Within DFT (r2SCAN), LaRhCuGaSn (space group P4/nmm) is found to have a computed Eg^SOC of 0.00 eV.

Within hybrid DFT (HSE06), HgZnSn2Sb4 (space group I-4, no. 82) is found to have a computed Eg^SOC of 0.00 eV.

Tm4Os7Ge6 (space group Im-3m, no. 229) was studied in DFT (r2SCAN) (remark: 4f levels left out), where its computed Eg^SOC equals 0.00 eV.

RhPt3Al (space group Cmcm) was studied in DFT (r2SCAN), where its computed Eg^SOC equals 0.00 eV.

Ba3PbRhO6 (space group R-3c) was studied in DFT (r2SCAN), where its computed Eg^SOC equals 0.00 eV.

Within r2SCAN+U, Bi5CoFe4O15 (space group P1) is found to have a computed Eg^SOC of 1.55 eV.

W3TeO12 (space group P1) was studied in hybrid DFT (HSE06), where its computed Eg^SOC equals 3.32 eV.

BaRhAgSn2 (space group I-4m2, no. 119) was studied in DFT (r2SCAN), where its computed Eg^SOC equals 0.00 eV.